Formula, Space group, Case, Theory, Remark, Result
O2 Sn1 V1, #166, -, WC, -, calculated band gap Eg 0.00 eV
Ga2 Si2 Y1, #164, -, r²SCAN, -, electron-phonon resistivity at 300 K 17.7 μΩ-cm
aluminum monophosphide, #136, -, LDA, -, V/N 21.0 Å3/atom
ordered W₀.₅Mo₀.₅O₃, #160, at 4 GPa, revPBE0, -, lowest zone-centre optic mode frequency (negative when imaginary) -63.68 cm^-1
Hf2 S6 Sn1, #12, -, vdW-DF3-opt1, -, V/N 22.4 Å3/atom
Cd1 La2 Y1, #123, -, PET-OMAD-S (machine-learned potential), -, lowest zone-centre optic mode frequency (negative when imaginary) -58.74 cm^-1
ordered In₀.₈Al₀.₂P, #160, -, GFN1-xTB (tight binding), without LO-TO splitting, highest phonon wavenumber at q = 0 (without LO–TO splitting) 372 cm^-1
Cd3MgS3Te, P3m1, -, PET-OMAD-S (machine-learned potential), -, bulk modulus K 52 GPa